Simulation summary

crystal & symmetry & case & theory & remark & result \\
\hline
cubic BAs & F-43m & Si on As's site next to interstitial H, in its lowest form at each charge & HSE06 & the pair may not be bound; not checked against measurements & transition level above the valence band top at a hydrostatic volume change of +1.5% (0/-2) 1.812 eV \\
aluminum nitride & - & Zr substituting for Al next to a N interstitial (Zr_Al–N_i), in its lowest form at each charge & HSE06 & not checked against measurements & transition level above the valence band top at a hydrostatic volume change of +1.5% (+1/0) 1.879 eV; transition level above the valence band top at +2% biaxial strain in the (001) plane (+1/0) 1.619 eV; transition level above the valence band top at -1% strain under uniaxial stress along [100] in the most favourable orientation (+1/0) 1.978 eV; transition level above the valence band top at +1% strain under uniaxial stress along [100] in the most favourable orientation (+1/0) 1.848 eV \\
diamond-cubic Ge & Fd-3m & N on Ge's site next to Si on Ge's site, in its lowest form at each charge & HSE06 & a charge isn't stable at this strain & transition level above the valence band top at a hydrostatic volume change of +1.5% (+1/0) -0.006 eV; transition level above the valence band top at -2% biaxial strain in the (001) plane in the most favourable orientation (+1/0) -0.011 eV; transition level above the valence band top at +2% biaxial strain in the (001) plane in the most favourable orientation (+1/0) -0.250 eV; transition level above the valence band top at -1% strain under uniaxial stress along [110] in the most favourable orientation (+1/0) -0.060 eV; transition level above the valence band top at +1% strain under uniaxial stress along [110] in the most favourable orientation (+1/0) -0.080 eV \\